Within r²SCAN+rVV10, B1 MgO(100) deposited on loellingite FeAs2(101) is found to have a W_sep of 0.669 J/m², a minimum distance across the interface d_min of 2.72 Å and an interface dipole potential step ΔV of -1.36 eV. Within HSE06 with spin–orbit coupling, the In0.3125Ga0.6875As0.75Sb0.25/In0.125Al0.625Ga0.25As0.375Sb0.625 heterojunction, (001) orientation, at the in-plane lattice constant of InP is found to have a conduction band offset E_c(In0.125Al0.625Ga0.25As0.375Sb0.625) − E_c(In0.3125Ga0.6875As0.75Sb0.25) of 0.843 eV, a valence band offset E_v(In0.3125Ga0.6875As0.75Sb0.25) − E_v(In0.125Al0.625Ga0.25As0.375Sb0.625) of -0.0148 eV, a calculated bandgap of In0.3125Ga0.6875As0.75Sb0.25 of 0.495 eV and a calculated bandgap of In0.125Al0.625Ga0.25As0.375Sb0.625 of 1.32 eV. Fd-3m Si(100) on Fm-3m HfO2(110) was studied in r²SCAN+rVV10 with HSE06 band edges, where its valence band offset E_v(Si) − E_v(HfO2) equals 3.46 eV and its conduction band offset E_c(Si) − E_c(HfO2) equals -0.860 eV. As measured, the interface of Si with HfO2 has a valence band offset of 3.1 eV (in size, film, XPS) and a conduction band offset of 1.5 eV (HfO2's edge is the higher, approximate). Within r²SCAN+rVV10 with HSE06 band edges, hexagonal BN(0001) covered by cubic NaF(100), lattice match 2 is found to have a valence band offset E_v(NaF) − E_v(BN) of -1.97 eV and a conduction band offset E_c(NaF) − E_c(BN) of 1.35 eV.